Computed values

| Formula | Case | Method | Remark | Result |
|---|---|---|---|---|
| polar orthorhombic Pca2₁ HfO2 with Y on an Hf site paired with a vacant O site at the 180° domain wall on (010) | opposite sign of tetragonal distortion in the two domains, no polar-layer offset, local Pbca structure, defect of charge +1 at fractional coordinates (0, 0, 0) and (0.25, -0.25, -0.25) of the paraelectric parent, 3-coordinated oxygen site, wall area 53 Å² per defect | r2SCAN on r2SCAN+rVV10 geometries | not checked against measurements; the defect partly reverses its neighbours; the defect changes its form as the wall passes; a layer can be half reversed, so the wall's places are only nominal; uncorrected for its images' field, which can attract the wall | binding energy to the wall (positive if they attract) -0.057 eV |
| Al-for-Hf substitution at the (110)-plane 180° ferroelectric domain wall in o-phase (Pca2_1) Hf0.5Zr0.5O2 | with the tetragonal pattern reversed and the polar layers in register, cations ordered in planes that alternate along c, charge -1, defect at (0.5, 0.5, 0) of the non-polar parent's cell, one defect per 74 Å² of wall | PBEsol on r2SCAN+rVV10 geometries | not checked against measurements; uncorrected for its images' field, which can attract the wall | binding energy to the wall (positive if they attract) 0.145 eV; size of its energy difference between the two domains 0.001 eV |
| H⁺ attached to O at the 180° (100) DW in polar o-phase ZrO2 (Pca2_1) | with the tetragonal pattern reversed and the polar layers in register, charge +1, defect at (0.25, 0.75, 0.25) of the non-polar parent's cell, 3-fold O site, one defect per 51 Å² of wall | LDA on r2SCAN+rVV10 geometries | not checked against measurements; uncorrected for its images' field, which can attract the wall | binding energy to the wall (positive if they attract) 0.318 eV; size of its energy difference between the two domains 0.001 eV |
| B in place of Al paired with Sc in place of Al at the 180° domain wall on (10-10) in wurtzite AlN | the zigzag inversion boundary IDB*, charge 0, defect at (0.333, 0.667, 0) and (-0.333, 0.333, -0.5) of the non-polar parent's cell, one defect per 93 Å² of wall | r2SCAN+rVV10 | not checked against measurements | binding energy to the wall (positive if they attract) 0.129 eV; size of its energy difference between the two domains 0.086 eV |
| missing O atom at the 180° domain boundary on (10-10) in wurtzite-phase ZnO | zigzag inversion domain wall IDB*, defect charge 0, one defect in every 101 Å² of wall plane | HSE06 on r2SCAN+rVV10 geometries | not checked against measurements | binding energy to the wall (positive if they attract) 0.074 eV; size of its energy difference between the two domains 0.000 eV |
| a vacancy of Pb at the 180° domain wall on (100) in tetragonal PbTiO3 | with a and b clamped to SrTiO3, charge -2, defect at (0, 0, 0) of the non-polar parent's cell, one defect per 65 Å² of wall | r2SCAN on r2SCAN+rVV10 geometries | not checked against measurements; uncorrected for its images' field, which can attract the wall | binding energy to the wall (positive if they attract) 0.195 eV; size of its energy difference between the two domains 0.000 eV |
| N-for-O substitution at a (011)-plane 90° domain wall with head-to-tail polarization in the Pca2_1 phase of HfO2 | a twin that exchanges b and c, by the operation (a,c,b), charge -1, defect at (0.25, 0.75, 0.75) of the non-polar parent's cell, 3-fold O site, one defect per 74 Å² of wall | LDA on r2SCAN+rVV10 geometries | not checked against measurements; the periodic cell distorts the wall's potential step; the wall slides freely from some places; uncorrected for its images' field, which can attract the wall | binding energy to the wall (positive if they attract) 0.141 eV |
| O vacancy at the 180° domain wall on (010) in polar orthorhombic (Pca2₁) HfO2 | with the tetragonal pattern reversed and the polar layers in register, which is locally Pbca, at +1% biaxial strain across the polar axis, charge +2, defect at (0.25, 0.25, 0.25) of the non-polar parent's cell, 4-fold O site, one defect per 53 Å² of wall | LDA on r2SCAN+rVV10 geometries | not checked against measurements; uncorrected for its images' field, which can attract the wall | binding energy to the wall (positive if they attract) -0.002 eV; size of its energy difference between the two domains 0.000 eV |
| Hf replacing a host Nb atom at the 180° domain wall lying in the (11-20) plane of ferroelectric LiNbO3 (R3c) | Y-wall, charge state -1, defect site (0, 0, 0) in rhombohedral coordinates of the non-polar reference structure, 82 Å² wall area per defect | r2SCAN+rVV10 | not checked against measurements; uncorrected for its images' field, which can attract the wall | binding energy to the wall (positive if they attract) 0.092 eV; size of its energy difference between the two domains 0.001 eV |
| magnesium replacing aluminum paired with a vacancy of nitrogen at the 180-degree domain wall on (10-10) in wurtzite AlN | zigzag 180° wall of IDB* type, supercell charge +2, defect coordinates (0.333, 0.667, 0), (-0.333, 0.333, 0) in the cell of the non-polar parent, A = 93 Å² per defect | HSE06 on r2SCAN+rVV10 geometries | not checked against measurements; uncorrected for its images' field, which can attract the wall | binding energy to the wall (positive if they attract) 0.576 eV; size of its energy difference between the two domains 0.000 eV |
| Si replacing Ga at the 180° (10-10) DW in wurtzite-phase GaN | zigzag inversion domain wall IDB*, defect charge +1, one defect in every 99 Å² of wall plane | r2SCAN on r2SCAN+rVV10 geometries | not checked against measurements; uncorrected for its images' field, which can attract the wall | binding energy to the wall (positive if they attract) 0.183 eV; size of its energy difference between the two domains 0.000 eV |
| O vacancy at the 180° domain wall on (010) in polar orthorhombic (Pca2₁) Hf0.5Zr0.5O2 | with the tetragonal pattern reversed and the polar layers in register, which is locally Pbca, cations ordered in planes that alternate along c, charge +1, defect at (0.25, 0.25, 0.25) of the non-polar parent's cell, 4-fold O site, one defect per 53 Å² of wall | r2SCAN+rVV10 | not checked against measurements; uncorrected for its images' field, which can attract the wall | binding energy to the wall (positive if they attract) -0.001 eV; size of its energy difference between the two domains 0.005 eV |
| O replacing N at the 180° (10-10) DW in wurtzite-phase AlN | zigzag polarity inversion boundary (IDB*), -2% biaxial strain normal to [0001], defect charge +1 e, one defect for every 92 Å² of boundary | r2SCAN+rVV10 | not checked against measurements; uncorrected for its images' field, which can attract the wall | binding energy to the wall (positive if they attract) 0.155 eV; size of its energy difference between the two domains 0.000 eV |
| Nb in place of Hf at the 180° domain wall on (010) in polar orthorhombic (Pca21) HfO2 | with the tetragonal pattern reversed and the polar layers in register, which is locally Pbca, charge +1, defect at (0, 0, 0) of the non-polar parent's cell, one defect per 53 Å² of wall | r2SCAN on r2SCAN+rVV10 geometries | not checked against measurements; uncorrected for its images' field, which can attract the wall | binding energy to the wall (positive if they attract) -0.006 eV; size of its energy difference between the two domains 0.000 eV |
| missing Ga atom at the 180° domain boundary on (21-30) in wurtzite-phase GaN | IDB* domain wall, kink-to-kink distance 2½ cells, step carried by the kinks already present, charge state q = -3, planar defect density of 1 per 87 Å² of wall | PBEsol on r2SCAN+rVV10 geometries | not checked against measurements; uncorrected for its images' field, which can attract the wall | binding energy to the wall (positive if they attract) 0.584 eV; size of its energy difference between the two domains 0.000 eV |
| Y in place of Hf paired with a vacancy of O at the 180° domain wall on (100) in polar orthorhombic (Pca21) Hf0.5Zr0.5O2 | with the tetragonal pattern reversed and the polar layers in register, cations ordered in planes that alternate along c, charge +1, defect at (0, 0, 0) and (0.25, -0.25, -0.25) of the non-polar parent's cell, 3-fold O site, one defect per 51 Å² of wall | HSE06 on r2SCAN+rVV10 geometries | not checked against measurements; the defect changes its form as the wall passes; a layer can be half reversed, so the wall's places are only nominal; a lower state, in which the wall leaves or distant rows reverse, isn't counted; the wall slides freely from some places; the wall is held partway through a step, so it depends on the defects' spacing; uncorrected for its images' field, which can attract the wall | binding energy to the wall (positive if they attract) 1.014 eV |